1. YCu3Ga4 [P4/mmm]: r2SCAN E_f -0.32 eV atom⁻¹
2. CsNa2Fe3(P2O7)2Cl [C2/c]: r2SCAN+U E_f -2.32 eV atom⁻¹
3. TaPd5Al [P4/mmm]: r2SCAN reflectance at 450 nm 65 %, reflectance at 550 nm 61 %, reflectance at 633 nm 56 %, reflectance at 650 nm 55 %
4. Sr2FePt4Ge3 [#115]: r2SCAN calculated energy gap including spin-orbit interaction 0.00 eV
5. Fe6BC [#26]: r2SCAN B magnetic moment -0.20 Bohr magnetons, C magnetic moment -0.17 Bohr magnetons
6. PtIn7GeO8 [F-43m]: r2SCAN 5d-projected electron count per Pt site in the occupied bands 8.9, centre of gravity of the occupied Pt 5d states with respect to the Fermi energy -4.41 eV, 5s-projected electron count per In site in the occupied bands 0.9, centre of gravity of the occupied In 5s states with respect to the Fermi energy -5.91 eV, 5p-projected electron count per In site in the occupied bands 1.1, centre of gravity of the occupied In 5p states with respect to the Fermi energy -4.92 eV
7. ZnMnSn2O6 [#146]: r2SCAN+U magnetization M 0.00 μB per atom
8. ScMn2Al10 [#63]: r2SCAN elastic modulus c44 61.9 GPa, elastic modulus c55 45.8 GPa, elastic modulus c66 42.5 GPa
9. Ca2MgNi16 [#160]: r2SCAN magnetization M 0.46 μB per atom
10. Ca2TmTaO6 [P21/c]: r2SCAN E_f -3.52 eV atom⁻¹
11. Sc3Ag4Sn4 [#71]: r2SCAN volume-normalised absorption cross-section of a small spherical particle in water over 400–700 nm 13 μm²/μm³, volume-normalised absorption cross-section of a small spherical particle in water over 700–1350 nm 4.3 μm²/μm³
12. C4H16Cl6N2Sn [#58]: r2SCAN+rVV10 shifted to the HSE06 gap long-wavelength refractive index 1.65, electronic dielectric constant 2.73, real refractive index (589 nm) 1.67, double refraction at long wavelengths 0.011, Δn at 589 nm 0.011, Abbe no. 41